RPBE run on 5-atom Ta cluster on bare θ-TaN(0001), ending in Ta, lowest-energy structure found, unreacted with the surface (remark: the same calculation in r2SCAN+rVV10 missed its lab check) finished: E_b = [n E_adatom/slab − E_cluster/slab − (n − 1) E_slab]/n = 0.70 eV, energy to remove one atom from the cluster as an isolated adatom = 0.90 eV, energy per atom relative to the bulk metal = 0.59 eV, per-atom atomization energy of the supported cluster, to free atoms and the bare surface = 6.88 eV, E_frag (3 + 2 atoms, fragments adsorbed) = 0.88 eV
r²SCAN run on amorphous GeO₂ with one added Li atom, charge state +1, averaged over the lowest-energy site in each cell (remark: a learned potential made the glass) finished: atoms-in-molecules (AIM) charge on Li = 0.93 e, total magnetic moment = 0 μ_B
harmonic transition-state theory on rev-vdW-DF2 run on decomposition of surface-bound W(CH₃)Br to surface-bound W(CH₃) and bromine adatom on W(110) (remark: this method missed its lab check on barriers) finished: base-10 logarithm of the forward reaction rate constant in s⁻¹ at 200 °C = 7.6, base-10 logarithm of the forward reaction rate constant in s⁻¹ at 300 °C = 8.5, base-10 logarithm of the forward reaction rate constant in s⁻¹ at 400 °C = 9.1, 300 °C reverse rate constant per site at unit coverages, log10(k/s⁻¹) = 10.0
HSE run on oxygen-vacancy–nitrogen complex near the interface of an amorphous Al₂O₃ film on amorphous SiO₂, z = 1.2 Å into amorphous Al₂O₃, with z = 0 at interface 1 (remark: one site in one model; a nearby site is lower; a lower state of another sort isn't counted; includes a wider rearrangement of the stack; a lower structure may be missing; not checked against measurements) finished: detachment energy of nitrogen as a free atom, with the charge state staying at +2 = 2.65 eV, energy required to remove the N atom to a free atom, with the Fermi level at the VBM of amorphous Al₂O₃ = 2.65 eV, binding energy E_b referenced to an isolated N atom, positive for a bound state, for the Fermi level at the middle of the amorphous Al₂O₃ band gap = 4.86 eV